Simulation summary

Calculations on C6H6-precovered Mo(110) (1.7 C6H6 per nm²) with adsorbed HCHO (supercell area of 1.75 nm²) with rev-vdW-DF2 yield a d_min(C–Mo), adsorbate C to surface Mo of 2.28 Å, a d_min(H–Mo), adsorbate H to surface Mo of 2.08 Å, a d_min(O–Mo), adsorbate O to surface Mo of 2.11 Å, a maximum C-H bond length within the adsorbate of 1.15 Å and a carbon–oxygen bond length in the adsorbate of 1.44 Å.